We ran DFT-r2SCAN on Ge2 Ir1 (Pnnm) and found that its elastic tensor component C11 is 293 GPa, its elastic tensor component C12 is 147 GPa, its elastic tensor component C13 is 88.8 GPa, its elastic tensor component C22 is 234 GPa, its elastic tensor component C23 is 72.3 GPa and its elastic tensor component C33 is 247 GPa.
When Br8 Rb1 Tl3 (C2/m) is calculated with r2SCAN+rVV10, the Br 4p-band center vs. VBM (occupied states) is -1.32 eV.
When Bi1 O1 Se2 Te1 (P4/nmm) is calculated with DFT-r2SCAN, the D(E_F) with spin-orbit interaction is 0.16 per eV per atom.
When Fr2 I6 Rb1 Sc1 (Fm3̄m) is calculated with r2SCAN+rVV10, the EFG V_zz (Fr) is 0.00 ×10²¹ V/m², the EFG V_zz (Rb) is 0.00 ×10²¹ V/m², the EFG V_zz (Sc) is 0.00 ×10²¹ V/m², the EFG V_zz (I) is 16.5 ×10²¹ V/m², the asymmetry parameter of the electric field gradient at I is 0.00 and the absolute value of the nuclear quadrupole coupling constant of iodine is 274 MHz.